Computed values

Crystal & Symmetry & Case & Functional & Remark & Result \\
\hline
HfZrTiN$_3$ & C2/m, no. 12 & - & PBEsol & - & volume 11 Å³/atom \\
GeWSe$_4$ & P2/m, no. 10 & - & rev-vdW-DF2 & - & density 7.042 g/cm³; mean distance to the nearest neighbour 2.546 Å; lattice constant a 5.810 Å; lattice constant b 3.514 Å; lattice constant c 6.614 Å; β of the conventional cell 92.04 ° \\
2H-tungsten ditelluride & P6$_3$/mmc, no. 194 & - & r²SCAN+rVV10 & - & lowest optical phonon at the zone centre (negative if imaginary) 20.65 cm⁻¹ \\
Cr$_4$GaAlC$_2$ & P$\bar{6}$m2, no. 187 & - & PET-OMat-S (machine-learned potential) & - & formation energy -0.2 eV/atom \\
BaCaZr$_2$O$_6$ & P4/mmm, no. 123 & lattice parameters set to BaSrZr$_2$O$_6$ values & HSE06@PBE & - & calculated smallest direct gap 5.437 eV \\
IrTe2 & P-3m1 & - & optB88-vdW & doubtful: it includes the strain energy of another functional's geometry & formation energy -0.2 eV/atom \\
SnSi$_2$ & I4/mmm, no. 139 & - & PET-OMat-S (machine-learned potential) & - & volume 20 Å³/atom \\
beta-MnAu & - & +1.5% (111) biaxial strain & AM05 & - & magnetic moment 0.0 μB/atom \\